First-principles data

DFT (r2SCAN) gives an O atom (neighbours In at 2.02 Å (which has 5 O), In at 2.08 Å (6 O), In at 2.09 Å (5 O)) in amorphous InGaO_x (In/Ga = 1/1) (defect-free, quenched sample 6) (remark: not checked against measurements; a learned potential made the glass) an O 1s XPS binding energy shift (initial-state approximation) referenced to the mean of all O sites in the defect-free film of 0.18 eV. DFT (r2SCAN) predicts that an O atom (bonded to 3 Ga; 3.00 Å from the defect) at an O vacancy holding two H (charge 0; as two H on metals; the missing O was bonded to 3 Ga; nearest metals Ga at 1.9 Å, Ga at 2.3 Å, Ga at 2.7 Å, Ga at 3.0 Å and Ga at 3.3 Å) in amorphous In-Ga oxide (In:Ga = 1:2) (remark: not checked against measurements; a learned potential made the glass; includes a lasting rearrangement of the glass; with the core hole its sign may differ) has an O 1s XPS binding energy shift (initial-state approximation) referenced to the mean of all O sites in the defect-free film of 0.09 eV and an O 1s binding energy shift without final-state effects, relative to the same atom in the absence of the defect of 0.36 eV.